{"formula": "Sr4PbTe5", "sg": "I4/m", "case": "light: 638, lifetime: 1, gap: HSE06, bands: semilocal, shift: -0.12", "xc": "AMSET (on r²SCAN's bands)", "remark": "with an input set by hand", "electron mobility μ_n in the solar cell [cm²/(V s)]": 30.6, "μ_h in the photovoltaic cell [cm²/(V s)]": 8.9}
{"formula": "ThMn4Sb12", "sg": "Im-3", "xc": "DFT (r2SCAN)", "atomic volume [Å³ per atom]": 25.6}
{"formula": "InI3", "sg": "R-3", "xc": "HSEsol", "atomic volume [Å³ per atom]": 39.8}
{"formula": "CuSc2O3(TeO3)", "sg": "Pca21", "xc": "r²SCAN+rVV10", "atomic volume [Å³ per atom]": 11.8}
{"formula": "MnFe2PtB2", "sg": "I41md", "xc": "DFT (r2SCAN)", "current spin polarization P (maximized over direction) [%]": 28, "maximum altermagnetic spin splitting [eV]": 0.62, "average AM spin splitting [eV]": 0.146, "energy of the lowest non-altermagnetic order relative to the lowest altermagnetic order [meV per magnetic atom]": 25.7}
{"formula": "CrMn4C3", "sg": "Cmcm", "case": "double counting: fixed, bands: pbesol, kelvin: 600", "xc": "PBEsol+DMFT at 600 K with a fixed double counting", "magnetic-ion contribution to the states at the poorer edge of the DMFT gap (0 if there is no gap or a wide band sets it) [%]": 0.00}
{"formula": "Zn2ZrO4", "sg": "Pbcn", "xc": "DFT (r2SCAN)", "density [g/cm³]": 5.59, "formation energy ΔE_cp relative to the most competing phases [meV per atom]": 127, "energy of cohesion [eV atom⁻¹]": 5.27}
{"formula": "KVH3", "sg": "Pm-3m", "xc": "r²SCAN+rVV10", "maximum local moment m_max [Bohr magnetons]": 2.00, "J_s [T]": 0.00, "magnetic energy difference ΔE = E_other − E_FM (lowest-energy other order) [meV per magnetic atom]": -118}
{"formula": "Fr3KPt2BiSb3", "sg": "P21/m", "xc": "r²SCAN+rVV10", "shear modulus μ [GPa]": 8, "E-modulus [GPa]": 22}
{"formula": "Pd4Hg5Te", "sg": "P-4m2", "xc": "r²SCAN+rVV10", "enthalpy of formation [eV atom⁻¹]": -0.19}
{"formula": "Co11Pt4Ge", "sg": "I4/mmm", "case": "double counting: fixed, bands: r2scan, kelvin: 600", "xc": "r²SCAN+DMFT at 600 K with a fixed double counting", "magnetic-ion contribution to the states at the poorer edge of the DMFT gap (0 if there is no gap or a wide band sets it) [%]": 0.00}
{"formula": "GaV3Mo16S32", "sg": "P-43m", "xc": "DFT (r2SCAN)", "compression modulus [GPa]": 97}
{"formula": "Ti2VO5", "sg": "Cc", "xc": "hybrid DFT (HSE06)", "calculated band gap [eV]": 1.24}
{"formula": "La3Au5Si2", "sg": "Cm", "xc": "DFT (r2SCAN)", "atomic volume [Å³ per atom]": 23.1}
{"formula": "Lu2Zn2O5", "sg": "C2/m", "xc": "DFT (r2SCAN)", "atomic volume [Å³ per atom]": 13.5}
{"formula": "suolunite (Ca2Si2O5(OH)2·H2O)", "sg": "Fdd2", "xc": "DFT (r2SCAN)", "density [g/cm³]": 2.72, "formation energy ΔE_cp relative to the most competing phases [meV per atom]": -1, "energy of cohesion [eV atom⁻¹]": 5.29, "experiment": "density = 2.69 g/cm³ (suolunite, calculated from X-ray cell)"}